1. C2H6Cd [P21/c]: r²SCAN+D3(BJ) (remark: doubtful) harmonic average of the effective mass of holes over crystal directions 1.688 m_0
2. C3H7NO2Se [P212121]: r²SCAN+D3(BJ) (remark: doubtful) harmonic average of the effective mass of holes over crystal directions 7.500 m_0